crystal  space group  theory  remark  magnetization M [Bohr magnetons per atom]
ordered Hg0.5Zn0.5Te0.25Se0.75  C2, no. 5  r²SCAN+rVV10  -  0.00
NiAs-type NbS  P63/mmc  DFT (r2SCAN)  -  0.00
LiCo4As12  Im-3, no. 204  DFT (r2SCAN)  the magnetic order is undecided  0.04
BaB4S7  Pmn21, no. 31  hybrid DFT (HSE06)  -  0.00
LiSr3RuO6  R-3c, no. 167  DFT (r2SCAN)  -  0.00
LaCeN2  R-3m, no. 166  DFT (r2SCAN)  the magnetic order is undecided  0.00
PbTi2O6  C2/m, no. 12  DFT (r2SCAN)  -  0.00
Li3FeSi2O7  P63, no. 173  DFT (r2SCAN)  -  0.13
TiNb3O6  R-3, no. 148  DFT (r2SCAN)  -  0.00
ordered KCd0.5Zn0.5F3  Fm-3m, no. 225  DFT (r2SCAN)  -  0.00
MgAl2Te4  I-4  r²SCAN+rVV10  -  0.00
Co2ZnSi  P4/mmm  DFT (r2SCAN)  -  0.00
K2Te2  P63/mmc, no. 194  hybrid DFT (HSE06)  -  0.00
Zr2Rh5Ga  P4/mmm, no. 123  DFT (r2SCAN)  -  0.00
MnCu2Ag  Fm-3m  DFT (r2SCAN)  -  0.00
Ba2H3Br  P-3m1  DFT (r2SCAN)  -  0.00
YBiO4  P2/c, no. 13  DFT (r2SCAN)  -  0.00
Ag2MoTe4O12  C2/c, no. 15  DFT (r2SCAN)  -  0.00
YScSi  I4/mmm, no. 139  DFT (r2SCAN)  -  0.28
CaCu5-type ThNi5  -  DFT (r2SCAN)  -  0.23
ScWO4  P2/c, no. 13  r²SCAN+U  -  0.00
hexagonal K3Sb  -  r²SCAN+rVV10  -  0.00
Co3PdTe8  P2/m, no. 10  r²SCAN+rVV10  the magnetic order is undecided  0.32
MnCoAs  Pnma, no. 62  DFT (r2SCAN)  -  1.03
MgBeSe2  I-42d  r²SCAN+rVV10  -  0.00
PtGeS  Pca21, no. 29  r²SCAN+rVV10  -  0.00
PrTiN2  Pmmn, no. 59  DFT (r2SCAN)  4f moments left out  0.00
Ti2Sn3O10  Cmm2, no. 35  hybrid DFT (HSE06)  -  0.00
Er3ScS6  P21/m, no. 11  hybrid DFT (HSE06)  4f moments left out  0.00
Mg2CoH5  P4/nmm, no. 129  DFT (r2SCAN)  -  0.00
NbRh5  Cmmm, no. 65  DFT (r2SCAN)  -  0.00
FeCo3Ga4  Im-3m  DFT (r2SCAN)  -  0.13